Simulation summary

crystal  symmetry  system  method  remark  result
Ir4Sb4Se3S  R3  -  vdW-DF-cx  doubtful: it includes the strain energy of another functional's geometry  energy of formation -0.47 eV per atom
Zr₃FeN  Cmcm, No. 63  -  r2SCAN  -  density of states within about 0.2 eV of the Fermi level 0.597 states/eV per atom
Ti₃NbMo₂Al₄  P1, No. 1  -  PET-OMAD-S (machine-learned potential)  -  bulk modulus 135 GPa
ScZr4In5  P4/mmm  (110) surface, 8.8 Å film  HSE03  doubtful: it includes the strain energy of another functional's geometry  surface energy 1.31 J/m²
TaNb₂W₃  P4/mmm, No. 123  -  HSE06  -  density of states within about 0.2 eV of the Fermi level 0.626 states/eV per atom
Ag₂CrO₂  P3̄m1, No. 164  neutral chromium vacancy, relative to the pure elements, supercell of 35 atoms  HSE06  doubtful: it includes the strain energy of another functional's geometry  defect formation energy 7.17 eV
Ba3NbTi2O9  P-3m1  neutral Ba vacancy (site 2 of 2), 30-atom cell, from the pure elements  MS1  doubtful: it includes the strain energy of another functional's geometry  defect formation energy 3.89 eV
Sc₅Si₂Te  Fmmm, No. 69  neutral silicon-on-tellurium antisite defect, 32 atoms/cell  MS1  -  density of states within about 0.4 eV of the Fermi level 1.100 states/eV per atom
HfZr₂S₃Se₃  R3, No. 146  two-dimensional structure, 2-layer  HISS+SOC  -  calculated smallest direct gap 2.381 eV; hole mass (harmonic mean over directions) 0.226 m_e
Fe₂Co₂Ge  -  slab cut parallel to the (0001) plane, about 12 Å thick, orientation given in the ordered crystal's axes, with nickel in place of the outermost iron  PBEsol  -  work function 4.50 eV
La₄SbN₂  Cmcm, No. 63  -  HSE06  -  energy of formation -1.17 eV per atom
HfSnO₄  Cmmm, No. 65  bismuth dopant on a tin site, 1 in every 8 substituted  r2SCAN  -  net spin moment of the cell 1 μB; largest spin moment on one atom 0.169 μB
NiAg₂Al₅(112̄0)  R3m, No. 160  5.7 Å thin film  LDA  -  calculated band gap 0.00 eV
Mg2La3Au3Sn  Amm2  (010) surface, 19.6 Å film  r2SCAN+SOC  -  density of states within about 0.2 eV of the Fermi level 0.678 states/eV per atom
TbZrSb  I4/mmm, No. 139  -  HSE06  -  calculated band gap 0.00 eV
Tl2SnF2Cl4  C2/m  Hg substituting for Tl, 1 in 8  r2SCAN+rVV10  -  net spin moment of the cell 1 μB; largest spin moment on one atom 0.555 μB
SrCaIr2In8  Pmm2  -  PBEsol  -  volume 23.2 Å³ per atom
β1-Cu3Al  Fm-3m  V substituting for Cu (next to 4 Al and 4 Cu), 1 in 24  PBEsol  -  density of states within about 0.4 eV of the Fermi level 0.336 states/eV per atom; spin polarisation near the Fermi level -9.72 %; net spin moment of the cell 2.594 μB; largest spin moment on one atom 1.803 μB
Sc5Pd4Zn  P4/mmm  (110) surface, 4.6 Å film  r2SCAN+rVV10  doubtful: it includes the strain energy of another functional's geometry  surface energy 1.47 J/m²
TiV₇O₁₆  P1, No. 1  -  BEEF-vdW  doubtful: it includes the strain energy of another functional's geometry  energy of formation -2.43 eV per atom
MoPt4  C2/m  Ni substituting for Pt, 1 in 24  HSE06  -  density of states within about 0.4 eV of the Fermi level 0.654 states/eV per atom
YSc₆InN₈  C2/m, No. 12  carbon dopant on a nitrogen site (next to 4 Sc and 2 Y), 1 in every 16 substituted  r2SCAN+rVV10  -  net spin moment of the cell 1 μB; largest spin moment on one atom 0.572 μB
LaPt₃B  Pm, No. 6  neutral platinum vacancy (12-fold site), relative to the pure elements, supercell of 30 atoms  HSE06  doubtful: it includes the strain energy of another functional's geometry  defect formation energy 2.62 eV
La2Zn3Ga4Sn  C222  -  HSEsol  -  density of states within about 0.4 eV of the Fermi level 0.227 states/eV per atom
Mg₂TiGa  P4/mmm, No. 123  scandium dopant on a titanium site, 1 in every 8 substituted  PET-OMat-S (machine-learned potential)  -  substitution energy -0.47 eV
TiPt₃S₃Se₅  Cm, No. 8  neutral sulfur-on-selenium antisite defect (site 2 of 5), 24 atoms/cell  r2SCAN+D3(BJ)  -  mean outward shift of the defect site's first shell of neighbours -0.060 Å; largest shift of a host atom 0.077 Å
Ca₂IrPd₃Ga₄  C222, No. 21  tin dopant on a gallium site (site 1 of 3), 1 in every 12 substituted  TM  doubtful: it includes the strain energy of another functional's geometry  substitution energy 0.10 eV
stannite Ag₂ZnSnS₄  -  ruthenium dopant on a silver site, 1 in every 10 substituted  r2SCAN  -  lattice constant a 5.490 Å; lattice constant c 12.09 Å; mean distance from the doped site to its 4 nearest neighbours 2.393 Å; change in volume per atom -0.615 %
V3Mo5N8  P-3m1  Cl substituting for N (next to 3 Mo and 3 V), 1 in 16  OFR2  -  density of states within about 0.4 eV of the Fermi level 0.447 states/eV per atom
beta-RhBi₂  -  -  SCAN  -  density of states within about 0.4 eV of the Fermi level 0.284 states/eV per atom
K2AlGaSe4  C2  -  AM05  -  mean electron mass 0.28 electron masses
TlAuI6  C2/m  (110) surface, 12.9 Å film  r2SCAN+SOC  doubtful: it includes the strain energy of another functional's geometry  surface energy 0.07 J/m²